According to HSE06 on r²SCAN geometries, an O atom (bonded to 1 In, 2 Ga and 1 Zn; 3.41 Å from the defect) at interstitial H (charge -1; as a hydroxyl; nearest metals Zn at 2.5 Å, Zn at 2.6 Å, In at 2.6 Å, In at 2.8 Å and Ga at 2.9 Å) in InGaZnO4 in the amorphous phase (remark: such values missed their lab check; a learned potential made the glass; metals trap two of the electrons, and in HSE06 such forms are almost never as stable as charge +1; includes a lasting rearrangement of the glass) has a ¹⁷O NMR quadrupolar coupling parameter C_Q of 2.32 MHz.